Within PBEsol+DMFT, cubic zinc iron sulfide (ZnFe3S4) (P-43m, No. 215) (remark: not the ground state) is found to have a computed band gap of 0.0 eV.
Within SCAN, rhombohedral CaBiSbB2O7 (R3, No. 146) is found to have a computed band gap of 3.0 eV.
Within WC, rhombohedral Co2AgCu intermetallic (R-3m, No. 166) (spins up-up-down-down) is found to have a computed band gap of 0.0 eV.
tetragonal Ba2Pt3CuSn4 intermetallic (P-4m2, No. 115) (+1.5% uniaxial strain along [001]) was studied in r2SCAN-L, where its computed band gap equals 0.0 eV.
Within optB88-vdW, orthorhombic zirconium hafnium sulfide (ZrHf2S) (Cmcm, No. 63) is found to have a computed band gap of 0.0 eV.
monoclinic Pb4S3Te (C2/m, No. 12) (-0.75% uniaxial strain along [100]) was studied in HSE06, where its computed band gap equals 0.9 eV.
Within GW (G0W0 from PBE), trigonal AlB5N6 (P3m1, No. 156) (-2.4% biaxial strain in the (10-10) plane) is found to have a computed band gap of 4.9 eV.
rhombohedral PbMg4SSe4 (R3m, No. 160) was studied in GW (G0W0 from PBEsol), where its computed band gap equals 2.0 eV.
tetragonal Hg2PoTe (P4/mmm, No. 123) was studied in r2SCAN, where its computed band gap equals 0.0 eV.
FeCuGa2 (P4/mmm) (+2.4% uniaxial strain along [001]) was studied in BEEF-vdW, where its computed band gap equals 0.0 eV.
VNb2WSe8 (Pmm2) was studied in LDA, where its computed band gap equals 0.0 eV.
trigonal AgGaSTe (P3m1, No. 156) was studied in SG4, where its computed band gap equals 0.0 eV.